rhombohedral AlFe₃Zr₂ (No. 166) | r2SCAN + SOC | MAE per unit volume: 0.78 MJ/m³ | magnetic anisotropy energy (MAE): 0.15 meV per magnetic atom
tetragonal AlGa₃Co₄ (No. 123) | r²SCAN | a*: 1
YbPd (111) [Pm3̄m] on CdSe (101̄0) [P6₃mc] | r2SCAN+rVV10 | interfacial dipole: -2.18 eV
zinc-blende copper monobromide, at the r2SCAN geometry | G0W0@r2SCAN, plus r2SCAN's shift by spin-orbit coupling | calculated E_g: 2.4 eV; vs experimental value: band gap = 3.08 eV
orthorhombic CoMnB (No. 51) | r2SCAN + SOC | MAE per unit volume: 0.35 MJ/m³ | magnetic anisotropy energy (MAE): 0.031 meV per magnetic atom | μ₀H_a: 0.54 T | magnetic hardness parameter √(K/(μ₀M_s²)): 0.40 | theoretical (BH)_max: 478 kJ/m³
orthorhombic HgMgLi₂F₈ (No. 65) | r²SCAN | V_zz(Hg): 12.2 ×10²¹ V/m² | Hg quadrupolar asymmetry parameter η_Q: 0.98 | magnitude of the Hg quadrupole coupling constant: 114 MHz | highest nuclear quadrupole resonance frequency of mercury: 65.5 MHz
tetragonal RhFeLaSi₂ (No. 119) | r2SCAN + SOC | Rh orbital moment for magnetization along the b axis: 0.003 μ_B | Si orbital moment for magnetization along the b axis: -0.001 μ_B
orthorhombic Zn₆Au₂Pt (No. 69), Mössbauer signal from 197Au nuclei | r²SCAN | gold quadrupole splitting Δ: -1.58 mm/s | V_zz(Au): -14.9 ×10²¹ V/m² | Au quadrupolar asymmetry parameter η_Q: 0.14
Fm-3m Ca(110) on P3121 GeO2(10-10) | r2SCAN+rVV10 (remark: this method failed a lab check: work of separation) | work of separation: 3.18 J/m2
orthorhombic MgBaO₂ (No. 63), Cl substitutional on O (Cl(O)), 4c site at fractional coordinates (0, 0.69, 0.25), growth optimized for forming this defect | r2SCAN with HSE06 band edges (remark: further charges may be stable) | formation energy for E_F in the middle of the band gap: 0.16 eV
hexagonal AuNiO₂ (No. 194) | r2SCAN+U | V_zz(Au): -27.3 ×10²¹ V/m² | Au quadrupolar asymmetry parameter η_Q: 0.00
monoclinic Re₂SbO₆ (No. 15), conduction electrons | HSE06 + SOC | Seebeck coefficient (1e+18 cm⁻³ doping, 300 K): -5 uV/K | Seebeck coefficient (1e+19 cm⁻³ doping, 300 K): -5 uV/K | Seebeck coefficient (1e+20 cm⁻³ doping, 300 K): -6 uV/K | Seebeck coefficient (1e+21 cm⁻³ doping, 300 K): -6 uV/K
tetragonal IrCaSiN (No. 129) | r²SCAN | magnitude of the Ir quadrupole coupling constant: 672 MHz | highest nuclear quadrupole resonance frequency of iridium: 336 MHz
triclinic MoNdO₄Br (No. 2), antisite Mo on the Nd sublattice (Mo(Nd)), 2i site, fractional coordinates 0.1, 0.36, 0.23, growth regime where this defect forms most readily | r2SCAN with HSE06 band edges (remark: further charges may be stable) | defect formation energy at the valence band maximum (q = +3): 0.31 eV | defect formation energy at the valence band maximum (q = +2): 0.38 eV
Sr2CaIrO6 (P21/c) | r2SCAN + SOC | μ_orb of Ir (spins ∥ [1 0 0.53]): -0.024 μ_B | μ_orb of Ir (spins ∥ [1 0 −0.79]): -0.025 μ_B
VWNiIr (Pmmm) | r²SCAN | V_zz(Ir): -11.8 ×10²¹ V/m² | Ir quadrupolar asymmetry parameter η_Q: 0.58
monoclinic MgCuRbCl₆ (No. 5) | r2SCAN+rVV10 shifted to the HSE06 gap | refractive index at 589 nm: 1.34
triclinic C₂₀H₁₂N₂O₂ (No. 2) | r2SCAN+rVV10 shifted to the HSE06 gap | absorption coefficient at 589 nm from direct transitions: 4.8 per μm
cubic MnZn₃Se₄ (No. 215) | r2SCAN + SOC | orbital moment of Mn for a-axis magnetisation: 0.012 μ_B | Mn orbital moment for magnetization along the b axis: 0.012 μ_B
RaFeTeO6 (P312) | r2SCAN + SOC | μ_orb of Fe (spins ∥ [1 0 0.69]): 0.000 μ_B | μ_orb of Fe (spins ∥ [−0.91 0 1]): 0.014 μ_B
Ti3Pt2Ga (P4/mmm) | r²SCAN | V_zz(Pt): -9.56 ×10²¹ V/m² | Pt quadrupolar asymmetry parameter η_Q: 0.00
P-6m2 WN(10-10) on Fm-3m PbSe(100) | r2SCAN+rVV10 with HSE06 band edges (remark: this method failed a lab check: a barrier's change between two metals on one substrate) | E_c − E_F at the interface: 0.30 eV | E_F − E_v at the interface: -0.14 eV
rock-salt lead monotelluride, antisite Pb on the Te sublattice (Pb(Te)) | HSE06 | (−2/−1) defect level above the top of the valence band: 0.52 eV | (−2/−1) defect level below the bottom of the conduction band: 0.63 eV
monoclinic barium selenate (No. 14), T/K = 300 | r²SCAN | a-axis lattice thermal conductivity: 1.8 W/mK | κ_L along b: 1.3 W/mK | κ_lat (c axis): 1.6 W/mK
orthorhombic SnBeN₂ (No. 33) | r²SCAN | polaron mass for holes: 1.4 mₑ
trigonal Ca₃TeS₂ (No. 164) | r2SCAN + SOC | intrinsic conductivity per unit relaxation time (σ/τ) at T = 600 K: 1.7e-05 ×10¹⁸ per Ω m s
triclinic IrLaO₅ (No. 2) | r²SCAN | calculated band-gap energy (incl. SOC): 0.09 eV
rhombohedral AuZnF₆ (No. 148) | r²SCAN | V_zz(Au): -22.9 ×10²¹ V/m² | Au quadrupolar asymmetry parameter η_Q: 0.04
rhombohedral perovskite lanthanum aluminium oxide, complex of a Hf substitutional on Al and a Sr substitutional on La (Hf(Al)–Sr(La)) | HSE06 | binding energy (positive = bound) for Fermi level at the valence band maximum: 0.03 eV | binding energy (positive = bound) for Fermi level in the middle of the gap: 0.23 eV | binding energy (positive = bound) for Fermi level at the conduction band minimum: 0.23 eV
chalcopyrite AgInSe2 (I-42d) | GW (G0W0@r2SCAN) | calculated minimum vertical gap between the valence and conduction bands: 1.05 eV | calculated band-gap energy (incl. SOC): 1.02 eV | calculated smallest direct gap including spin–orbit coupling (SOC): 1.02 eV; vs experimental value: band gap = 1.23 eV (approximate), band gap = 1.2 eV (chalcopyrite, 298 K)
tetragonal Au₄Cu₂Y (No. 139) | r²SCAN | V_zz(Au): 16.7 ×10²¹ V/m² | Au quadrupolar asymmetry parameter η_Q: 0.17 | magnitude of the Au quadrupole coupling constant: 221 MHz | highest nuclear quadrupole resonance frequency of gold: 111 MHz
Sc4Pd5Au (C2/m), 197Au Mössbauer spectrum | r²SCAN | gold quadrupole splitting Δ: 2.79 mm/s | V_zz(Au): 23.0 ×10²¹ V/m² | Au quadrupolar asymmetry parameter η_Q: 0.96